formula, case, method, remark, "C 1s core ionization energy (relative to the vacuum level of the surface with no adsorbate, calibrated using one experimental peak) [eV]"
α-cristobalite SiO2(101) surface with 4.9 F atoms per nm², "C atom (in C9H17N2Zr; bonded to H, 2 C and Zr; one of 5 alike) of reacted ZrCp(NMe2)3 (split into C9H17FN2Zr (with F from the slab, with no bond to the surface) and C2H6N (on Si)), coverage 0.61 per nm²", r2SCAN ΔSCF on r2SCAN+rVV10 geometries, "its lab check passed, but had no case like this; other products may be lower", 290.26
"HfO2(001) (monoclinic, fluorinated, bridging F: 7.6 nm⁻²)", "C atom (bonded to 3 H and C) of intact adsorbed EtSH, coverage 0.95 per nm²", PBEsol ΔSCF on r2SCAN+rVV10 geometries, "its lab check passed, but had no case like this; one of several forms of this termination; the surface is metastable, as it has a lower form", 290.67
"Si3N4(0001) (β phase, NH2: 6.0 nm⁻², NH: 6.0 nm⁻²)", "C atom (in a molecule with no bond to the surface; bonded to 2 H, N and C; C-N 1.46 Å, C-C 1.53 Å; one of 5 alike) of intact adsorbed Ta(NtBu)(NEt2)3, coverage 0.67 per nm²", r2SCAN ΔSCF on r2SCAN+rVV10 geometries, "its lab check passed, but had no case like this", 290.25
pristine monoclinic ZrO2(-111), "C atom (in C12H10Co2O6; bonded to 3 C and Co) of reacted dicobalt hexacarbonyl tert-butylacetylene (rearranged), coverage 0.75 per nm²", r2SCAN ΔSCF on r2SCAN+rVV10 geometries, "its lab check passed, but had no case like this; other products may be lower", 290.23